First-principles data

compound  space group  system  theory  remark  result
aqueous cleavage of the Si-H bond of Si(OH)3-H by F⁻ with NH4⁺  -  associative route in 1 M pre-associated etchant with 3 extra explicit solvent waters  LC-ωPBE-D3(BJ)/SMD//B3LYP-D4  this method missed its lab check  ΔG‡(25 °C, largest rise from reactants or any earlier minimum) 82.7 kJ mol⁻¹; log10 of the reaction rate per bond in 1/s from the Eyring equation at 25 °C with the preassociated etchant complex at 1 M -1.7
rock-salt TaC  #225  migration of the N interstitial, path: the lowest for long-range travel  RPBE  not checked against measurements  migration barrier 1.03 eV; migration volume ΔVm = ∂Em/∂P -1.1 Å^3; biaxial strain sensitivity of the activation energy for migration, (001) plane, tension positive 36 meV/%; change in migration barrier per unit tensile strain, uniaxial stress along [100] 15 meV/%
ZnTe  #216  nearest-neighbor Al_Zn–Al_Zn pair, charge 0, Cs symmetry, local vibrational mode: the 4th highest of 5  r2SCAN  -  fractional contribution of one of the defect's two aluminum atoms to the kinetic energy of the mode 0.71; proportion of the vibrational mode's kinetic energy carried by the other atom of the defect's Al pair 0.14; mode KE fraction on one Te (2.73 Å from defect Al) 0.05; mode KE fraction on one Te at 2.66 Å from defect Al (higher of 2 values) 0.03; fraction of the mode's kinetic energy on a Te atom 2.66 Å from the defect's Al atom (smaller fraction of 2 such atoms) 0.03; angle between ⟨100⟩ and the displacement of one of the two Al atoms in the defect 16 °
reaction PtF6(g) + 3/2 CH3OH(g) → Pt(s) + 3/2 CO(g) + 6 HF(g)  -  -  RPBE//rev-vdW-DF2  this method missed its lab check, putting depositions too far uphill  reaction energy (electronic) -6.43 eV; free energy change of the reaction at 200 °C, 1 bar of each gas -9.99 eV; free energy change of the reaction at 300 °C, 1 bar of each gas -10.67 eV; free energy change of the reaction at 400 °C, 1 bar of each gas -11.36 eV
clean Ru(0001)  -  Hf atom (bonded to 4 O, and to Ru of the surface) of intact adsorbed Hf(OtBu)4, surface coverage 0.63 nm⁻²  r2SCAN ΔSCF on r2SCAN+rVV10 geometries  its lab check passed, but had no case like this; its calibration, in a metal, may not carry over; less sure for a transition metal in a compound  BE(Hf 4f7/2) relative to the Fermi edge with single-line experimental calibration 15.33 eV
amorphous SiO2 with 4.1 OH per nm²  -  band of the bend of OH bonded to Si (mixed with the motion of the slab's own bonds; Si-O stretch of OH bonded to Si; the 2nd highest in wavenumber of 3 such; one mode per cell) at the reacting site before the step O-H* + SiMe3(OEt) → O-SiMe2(OEt)* + CH4, 1.5 nm² cell  rev-vdW-DF2  such values missed their lab check in r2SCAN+rVV10; one small patch, and a learned potential made the glass; less sure, as it couples to atoms that were held  harmonic vibrational frequency 851 1/cm
Cu2Al3  #164  anti-site disordering, S_LRO = 0.75, versus 1 for the ordered crystal and 0 for random site occupancy  PBEsol  a cell changed shape, which a film might not allow  typical Cu–Cu NN distance 2.57 Å; typical dNN(Cu→Al) 2.45 Å; typical Al–Al NN distance 2.69 Å
(111) surface of TiN with a full NH overlayer where the next nitrogen layer would lie  -  N atom (bonded to 2 H, and to Ti of the surface) of intact adsorbed NH2, surface coverage 1.08 nm⁻²  r2SCAN ΔSCF on r2SCAN+rVV10 geometries  its lab check passed, but had no case like this; an idealized termination; at best metastable, as a reacted form is lower; a bond of the surface opens  initial-state N 1s chemical shift referenced to the substrate signal -0.14 eV
in-plane Mg diffusion in the Σ5 (310)/[001] symmetric tilt GB of BCC Mo  -  -  r2SCAN  this method missed its lab check  E_seg relative to the most stable bulk Mo site (negative = bound) -0.23 eV
Ti  #194  freestanding 2.9-nm-thick (10-11)-oriented thin film, slab of 26 atomic layers cleaved to leave Ti 0.37 Å above the underlying plane on each face  r2SCAN  magnetic here, unlike the bulk, perhaps spuriously  relaxed interlayer spacing d_1,2 (layers numbered from the top) 0.396 Å; relaxed interlayer spacing d_2,3 (layers numbered from the top) 1.730 Å; relaxed interlayer spacing d_3,4 (layers numbered from the top) 0.334 Å
bare Al(111)  -  one impact of a neutral 25 eV Ar atom, incident along the normal, aimed at a point 0.1 Å from the highest Al atom, on a line that passes 0.10 Å from Al at the top and 1.54 Å from Al 2.5 Å below the top, slab at 0 K  r2SCAN  not checked against measurements; one trajectory, not a mean  residual energy change ΔE (relaxed slab and departed species at rest minus unperturbed slab and free projectile) 3.16 eV
C  #227  Mg_C, neutral defect with 2 unpaired electrons, concentration 1 × 10²⁰ cm⁻³  PBEsol (partly with r2SCAN force constants) + T-matrix and Boltzmann transport  the same calculation in r2SCAN missed its lab check; leaves out scattering by the defect's spin or reorientation; rough, as its spin state depends on the k-points; sensitive to a small gap between the defect's levels  lattice thermal conductivity at 300 K with defect scattering from the mass difference only 1230 W/m-K; κ_lat at 300 K with the defect modeled as a pure force-constant perturbation 292 W/m-K